Within vdW-DF-cx, Hf3Pt [Pm-3n] is found to have a calculated energy gap of 0.00 eV.